Calculated properties

| crystal | symmetry | method | result |
|---|---|---|---|
| arsenene/HfNCl heterobilayer | - | r²SCAN+rVV10 with HSE06 band edges | electron barrier from the lower sheet into the upper 0.571 eV |
| orthorhombic CuHg₂Te₃ | Imm2 | r²SCAN+rVV10 | volume 30.7 Å³/atom |